DFT results

Crystal & Case & Functional & Remark & Result \\
\hline
the reaction NH2NH* → NH2* + NH* on Ir(111) & - & r²SCAN+rVV10//rev-vdW-DF2 & not checked against measurements & reaction energy (each species adsorbed separately) -1.12 eV \\
a-TiO$_2$ slab with 4.1 surface OH per nm² & reaction [C2H5O]* + MoO2Cl2 → Cl* + [C2H5O]MoO2Cl at a full inhibitor layer of ethanol (bound by EtOH + OH* → C2H5O* + H2O; 4.1 per nm²), less one molecule per cell,, in-plane cell area 1.46 nm² & r²SCAN+rVV10 & not checked against measurements; in the adsorbed product the ligand only bridges to the surface; one patch of a glass that a learned potential made & reaction energy (from the separated reactants to the adsorbed products) -1.47 eV \\
TiSi$_2$(131) surface step SiH$_2$N(CH$_3$)$_2$(ad) → SiHN(CH$_3$)$_2$(ad) + H(ad) (Strukturbericht C54, Si/Ti-terminated, cell edges a < b < c) & - & r²SCAN+rVV10//rev-vdW-DF2 & not checked against measurements & reaction energy (each species adsorbed separately) -0.03 eV \\
amorphous HfO2 with 6.7 OH per nm² & reaction O-H* + Ru(tmm)(CO)3 → O-Ru(CO)3(tmm·H)* (Ru(tmm)(CO)3 = tricarbonyl(trimethylenemethane)ruthenium) at a full inhibitor layer of acetylacetone (enol) (bound by Hacac + OH* → C5H7O2* + H2O; 3.3 per nm²), 1.19 nm² cell & r²SCAN+rVV10 & not checked against measurements; a surface atom is drawn up, over an unknown barrier; one patch of a glass that a learned potential made & reaction energy (from the separated reactants to the adsorbed products) 1.98 eV \\
amorphous SiO2 with 4.1 OH per nm² & reaction MoF6 → MoF5* + F* at a full inhibitor layer of trimethoxy(propyl)silane (bound by Si(nPr)(OMe)3 + H* → SiC5H13O2* + CH4O; 2.8 per nm²), less one molecule per cell,, 1.45 nm² cell & optB88-vdW//r²SCAN+rVV10 & not checked against measurements; a product has no bond to the surface, and might desorb; one patch of a glass that a learned potential made; the slab has a lower form & reaction energy (from the separated reactants to the adsorbed products) -1.36 eV \\
bare Mo(110) & reaction MoCl5 → MoCl4* + Cl* at a full inhibitor layer of diethyl disulfide (bound by Et2S2 → 2 C2H5S*; 2.6 per nm²), 1.54 nm² cell & r²SCAN+rVV10 & not checked against measurements; the inhibitors move aside, over an unknown barrier & reaction energy (from the separated reactants to the adsorbed products) -4.88 eV \\
O-terminated TiN(111) with 1 ML O on the sites of the next N layer and H on 1/3 of the O atoms & reaction O-H* + Ru(tmm)(CO)3 → O-Ru(CO)3(tmm·H)* (Ru(tmm)(CO)3 = tricarbonyl(trimethylenemethane)ruthenium), in-plane cell area 0.93 nm² & optB88-vdW//r²SCAN+rVV10 & not checked against measurements & reaction energy (from the separated reactants to the adsorbed products) -0.82 eV \\
reaction Mo((CH3)3CN)(N(CH3)2)2* → Mo(N(CH3)2)2* + (CH3)3CN* on Si-terminated tetragonal MoSi2(112) & - & r²SCAN+rVV10//rev-vdW-DF2 & this method puts whole depositions too far uphill & reaction energy (each species adsorbed separately) -0.93 eV \\
SiCHCH$_2$(ads) → CH$_2$CH(ads) + Si(ads) on Al-terminated θ-phase CuAl$_2$(001) & - & optB88-vdW//rev-vdW-DF2 & not checked against measurements & reaction energy (each species adsorbed separately) -0.84 eV \\
loss of one H atom from adsorbed CH$_3$C(C)C(CH$_3$)CHO to the Ru(10$\bar{1}$5) surface, leaving CH$_3$C(C)C(CH$_3$)CO* and H* & - & r²SCAN+rVV10//rev-vdW-DF2 & not checked against measurements & reaction energy (each species adsorbed separately) -0.51 eV \\
Si$_{0.5}$Ge$_{0.5}$(100)-(2×1), with one F on each dimer atom & etch step (*Ge)2(*GeF)SiF + H(g) → (*Ge)2SiHF + *GeF• (H• breaking the Si-Ge dimer bond, from the Si side), Si site, starting bonds (Å): F 1.59, Ge 2.38, Ge 2.39, Ge 2.46, cell 1.22 nm² & r²SCAN+rVV10 & not checked against measurements; one random arrangement of the alloy & reaction energy (from the separated reactants to the product) -1.86 eV \\
amorphous Zn$_2$SiO$_4$ network & reaction Zn-O + H2O → Zn-OH + H-O of one molecule with one Zn-O bond, at one 1.88 Å bond in a linkage with Zn–O–Si angle 145°, chosen for a low saddle-point energy, nearest neighbours 5 O for the attacked Zn and 1 Si plus 1 Zn for the leaving O & PBE0-D3(BJ) on r²SCAN+rVV10 geometries & the same calculation in r2SCAN+rVV10 missed its lab check on reaction energies; a learned potential made the glass; other bonds change too; the search is unsure in glasses with a metal; the molecule falls apart with no barrier; includes a lasting rearrangement of the glass; includes a settling of the glass itself & reaction energy (from the free gas and the empty glass, negative if favourable) -1.08 eV \\
amorphous Si3N4 & reaction Si-N + HF → Si-F + H-N of one molecule with one Si-N bond, at one 1.74 Å bond picked as typical, with the attacked Si bonded to 4 N, and the leaving N to 3 Si at angles of 109° and 130° to the bond & PBE0-D3(BJ) on r²SCAN+rVV10 geometries & the same calculation in r2SCAN+rVV10 missed its lab check on reaction energies; a learned potential made the glass; the molecule splits at another bond first; the attacked bond doesn't fully break & reaction energy (from the free gas and the empty glass, negative if favourable) 0.29 eV \\
Si(100)-(2×1), with one F on each dimer atom & etch step (*Ge)SiF3 + HF(g) → *GeH + SiF4(g) (HF breaking the last Si-Ge back bond; once the site has reacted with 2 F2; Ge in place of two of the site's Si neighbours), 1.18 nm² cell & r²SCAN+rVV10 & not checked against measurements; other bonds change too & reaction energy (from the separated reactants to the separated products) -1.21 eV; reaction energy (from the separated reactants to the adsorbed products, before desorption) -1.67 eV; desorption energy of the gaseous product 0.46 eV \\
reaction Ni(CH2CHCH2)(Cp)* → Ni(CH2CHCH2)* + (Cp)* on Ni(111) & - & optB88-vdW//rev-vdW-DF2 & this method puts whole depositions too far uphill & reaction energy (each species adsorbed separately) -1.55 eV \\
loss of one Cl atom from adsorbed SiBr$_2$Cl$_2$ to the surface, forming SiBr$_2$Cl* and Cl*, on Si-terminated TaSi$_2$(10$\bar{1}$2) & - & RPBE//rev-vdW-DF2 & not checked against measurements & reaction energy (each species adsorbed separately) -0.64 eV \\